First-principles data

Sc2TcPt (space group Fm-3m); r²SCAN; total magnetic moment per atom 0.0 Bohr magnetons per atom
Zr3C2N (space group Immm); r²SCAN; total magnetic moment per atom 0.0 Bohr magnetons per atom
CdZn3S4 (space group Pmn21); r²SCAN; total magnetic moment per atom 0.0 Bohr magnetons per atom
AuScF4 (space group Imma); r²SCAN; total magnetic moment per atom 0.0 Bohr magnetons per atom
CsCu3Se2 (space group P-3m1); r²SCAN+rVV10; total magnetic moment per atom 0.0 Bohr magnetons per atom
Rb2Eu2Po2O (space group I4/mmm); r²SCAN+rVV10 (remark: the magnetic order is undecided); total magnetic moment per atom 2.0 Bohr magnetons per atom
Li2CaMnF6 (space group R3); PBE; total magnetic moment per atom 0.0 Bohr magnetons per atom
C14 Laves phase LuOs2; r²SCAN; total magnetic moment per atom 0.0 Bohr magnetons per atom
Li3Lu2Cl9 (space group P1); r²SCAN+rVV10; total magnetic moment per atom 0.0 Bohr magnetons per atom
CuTa3S6 (space group Cm); r²SCAN; total magnetic moment per atom 0.0 Bohr magnetons per atom
BeIn2Te4 (space group I-4); optB88-vdW; total magnetic moment per atom 0.0 Bohr magnetons per atom
Cu7Mn2O8 (space group P-1); r²SCAN; total magnetic moment per atom 0.0 Bohr magnetons per atom